{"formula": "AuSrAs", "sg": "P-6m2", "case": "+1.2% biaxial strain in the (0001) plane", "xc": "r2SCAN meta-GGA", "DOS within ~0.2 eV of EF [states/eV per atom]": 0.168, "avg. Fermi velocity vF [10⁵ m/s]": 3.783, "E_strain [meV per atom]": 3.894, "mean in-plane stress σ∥ (positive = tensile) [GPa]": 2.090}
{"formula": "ordered Ge0.8Si0.2C", "sg": "R3m", "case": "at 2 GPa", "xc": "GFN1-xTB (tight binding)", "DOS within ~0.2 eV of EF [states/eV per atom]": 0.169}
{"formula": "NbZrHfSe6", "sg": "P3m1", "xc": "DFT (PBEsol)", "DOS within ~0.2 eV of EF [states/eV per atom]": 0.880}
{"formula": "rock-salt HgSe", "sg": "Fm-3m", "case": "at 4.5 GPa", "xc": "rSCAN", "DOS within ~0.2 eV of EF [states/eV per atom]": 0.451, "avg. Fermi velocity vF [10⁵ m/s]": 6.391}
{"formula": "NpAsS", "sg": "P4/nmm", "case": "+1.5% biaxial strain in the (001) plane", "xc": "HSE06 hybrid DFT", "DOS within ~0.2 eV of EF [states/eV per atom]": 0.257, "degree of spin polarisation around EF [%]": 47.69, "largest local spin magnetic moment μ_spin [Bohr magnetons]": 3.493}
{"formula": "GaCoNiRu", "sg": "F-43m", "xc": "HSE06 hybrid DFT", "DOS within ~0.2 eV of EF [states/eV per atom]": 0.517, "degree of spin polarisation around EF [%]": -64.19, "largest local spin magnetic moment μ_spin [Bohr magnetons]": 1.892}
{"formula": "Ta2NbZrGe2", "sg": "P4mm", "xc": "v2-sregTM", "DOS within ~0.2 eV of EF [states/eV per atom]": 0.436}
{"formula": "Ag3Co5", "sg": "P3m1", "case": "no spin", "xc": "AM05", "DOS within ~0.2 eV of EF [states/eV per atom]": 2.355}
{"formula": "In3Se4", "sg": "R-3m", "case": "at 3 GPa", "xc": "r2SCAN meta-GGA", "DOS within ~0.2 eV of EF [states/eV per atom]": 0.151}
{"formula": "Ga2Mn4GeC", "sg": "P-3m1", "xc": "DFT (PBEsol)", "DOS within ~0.2 eV of EF [states/eV per atom]": 0.704, "degree of spin polarisation around EF [%]": -21.45, "largest local spin magnetic moment μ_spin [Bohr magnetons]": 2.513}
{"formula": "Cu3Ag2Ru", "sg": "P3m1", "case": "+2.4% biaxial strain in the (0001) plane", "xc": "DFT (PBEsol)", "DOS within ~0.2 eV of EF [states/eV per atom]": 0.647, "degree of spin polarisation around EF [%]": 3.00, "mean in-plane stress σ∥ (positive = tensile) [GPa]": 6.733}
{"formula": "cubic perovskite VBaO3", "case": "+3% uniaxial strain along [111]", "xc": "WC", "DOS within ~0.2 eV of EF [states/eV per atom]": 0.355, "E_strain [meV per atom]": 10.47, "axial stress under uniaxial loading (tensile positive) [GPa]": 9.326}
{"formula": "Y4CdAuZn2", "sg": "Pmm2", "case": "+0.75% biaxial strain in the (100) plane", "xc": "vdW-DF-cx", "DOS within ~0.2 eV of EF [states/eV per atom]": 0.905}
{"formula": "NbS", "sg": "P-6m2", "case": "-0.75% uniaxial strain along [1-100]", "xc": "LDA (VWN)", "DOS within ~0.2 eV of EF [states/eV per atom]": 0.623, "avg. Fermi velocity vF [10⁵ m/s]": 5.657}
{"formula": "In2B2As3Sb", "sg": "Fmm2", "xc": "HSE06 hybrid DFT", "DOS within ~0.2 eV of EF [states/eV per atom]": 0.010}
{"formula": "Lu2C", "sg": "R-3m", "case": "on the lattice of Y2C", "xc": "r2SCAN meta-GGA", "DOS within ~0.2 eV of EF [states/eV per atom]": 0.590, "avg. Fermi velocity vF [10⁵ m/s]": 2.410, "Hill shear modulus [GPa]": 33.93, "Hill-averaged Young's modulus [GPa]": 81.74, "C11 [GPa]": 147.4, "C12 [GPa]": 29.38}
{"formula": "ordered Hf2CTe0.5Se0.5", "sg": "P-6m2", "xc": "HSE06 hybrid DFT", "DOS within ~0.2 eV of EF [states/eV per atom]": 0.168}
{"formula": "Ni4PdPtRu2", "sg": "Pmm2", "case": "on the lattice of Fe2PtPdNi4", "xc": "rMS-RPBEl", "DOS within ~0.2 eV of EF [states/eV per atom]": 1.565}
{"formula": "In3Ni2Co", "sg": "P-3m1", "xc": "r2SCAN meta-GGA", "DOS within ~0.2 eV of EF [states/eV per atom]": 0.386, "degree of spin polarisation around EF [%]": -24.17, "Hill shear modulus [GPa]": 49.78, "Hill-averaged Young's modulus [GPa]": 132.0, "C11 [GPa]": 208.7, "C12 [GPa]": 93.58}
{"formula": "NiPdGe2", "sg": "P2_1/m", "case": "-1.2% uniaxial strain along [001]", "xc": "DFT (PBEsol)", "DOS within ~0.2 eV of EF [states/eV per atom]": 0.322, "E_strain [meV per atom]": 0.737, "axial stress under uniaxial loading (tensile positive) [GPa]": -1.417}
{"formula": "Ni3Li7", "sg": "C2/m", "case": "on the lattice of Pd7Ni3", "xc": "N12", "DOS within ~0.2 eV of EF [states/eV per atom]": 0.488}
{"formula": "GaTi4SiC2", "sg": "P-6m2", "xc": "HISS", "DOS within ~0.2 eV of EF [states/eV per atom]": 0.268}
{"formula": "Ni5Rh4Ru", "sg": "P3m1", "case": "+0.75% biaxial strain in the (0001) plane", "xc": "DFT (PBEsol)", "DOS within ~0.2 eV of EF [states/eV per atom]": 1.683, "degree of spin polarisation around EF [%]": -34.32, "largest local spin magnetic moment μ_spin [Bohr magnetons]": 0.786, "E_strain [meV per atom]": 1.979, "mean in-plane stress σ∥ (positive = tensile) [GPa]": 3.304}
{"formula": "NbTl2Br6", "sg": "C2/m", "xc": "DFT-LDA", "DOS within ~0.2 eV of EF [states/eV per atom]": 1.018}
{"formula": "CuRuCaSi2", "sg": "I-4m2", "case": "-0.5% biaxial strain in the (001) plane", "xc": "HSE06 hybrid DFT", "DOS within ~0.2 eV of EF [states/eV per atom]": 0.445}
{"formula": "TiSiGe", "sg": "Fdd2", "case": "+3% uniaxial strain along [100], other dimensions held", "xc": "DFT (PBEsol)", "DOS within ~0.2 eV of EF [states/eV per atom]": 0.360, "axial stress under uniaxial loading (tensile positive) [GPa]": 7.686}
{"formula": "Nb3B2", "sg": "P4/mbm", "case": "-1.2% biaxial strain in the (001) plane", "xc": "BEEF-vdW", "DOS within ~0.2 eV of EF [states/eV per atom]": 0.273}
{"formula": "CuAgBaAs2", "sg": "P4/nmm", "xc": "r²SCAN+rVV10+SOC", "DOS within ~0.2 eV of EF [states/eV per atom]": 0.420}
{"formula": "SnLa", "sg": "Cmcm", "xc": "r²SCAN+SOC", "DOS within ~0.2 eV of EF [states/eV per atom]": 0.744, "avg. Fermi velocity vF [10⁵ m/s]": 3.476}
{"formula": "TaNa2Br6", "sg": "Fm-3m", "xc": "DFT (PBEsol)", "DOS within ~0.2 eV of EF [states/eV per atom]": 0.789}
{"formula": "ordered SnS0.25Se0.5Te0.25", "sg": "R3m", "case": "on the lattice of Ge4SSe2Te", "xc": "DFT-LDA", "DOS within ~0.2 eV of EF [states/eV per atom]": 0.098}
{"formula": "Bi3Se4", "sg": "R-3m", "case": "+2% uniaxial strain along [0001], other dimensions held", "xc": "r²SCAN+D3(BJ)", "DOS within ~0.2 eV of EF [states/eV per atom]": 0.375, "E_strain [meV per atom]": 0.906, "axial stress under uniaxial loading (tensile positive) [GPa]": 0.572}